formula & symmetry & functional & result \\
\hline
LiNbIrIn & F-43m & PET-MAD-S 1.6+D3(BJ) (machine-learned potential) & formation energy -0.4 eV per atom \\
TiPtSi & P-62m & r2SCAN meta-GGA & volume 15 Å³ per atom \\